Computed values

At the LDA level, CrIr2Zn (P4/mmm) shows a density of states N(E) averaged over approximately E<sub>F</sub> ± 0.2 eV of 0.669 states/eV per atom and an average v<sub>F</sub> of 4.955 10⁵ m/s. At the LDA level, the γ-FeSi<sub>2</sub>(110) surface (film 7.6 angstroms in thickness) shows a density of states N(E) averaged over approximately E<sub>F</sub> ± 0.2 eV of 0.699 states/eV per atom.